Computed values

r2SCAN predicts that Zn2SnO4 (P4122) with Ce on 12.5% of the Zn sites (3.1×10²¹ cm⁻³) (periodic array of neutral dopants, site beside 4 O, at the undoped r2SCAN lattice, no spin-orbit coupling) (remark: not checked against measurements) has a mean energy of the second-lowest majority-spin Ce f level in the conduction band (above the valence band edge) of 4.95 eV, a bottom of the second-lowest majority-spin Ce f level in the conduction band (above the valence band edge) of 4.40 eV, a top of the second-lowest majority-spin Ce f level in the conduction band (above the valence band edge) of 5.77 eV, a filling of the second-lowest majority-spin Ce f level in the conduction band of 0.0 % and a share on Ce of the second-lowest majority-spin Ce f level in the conduction band of 86 %.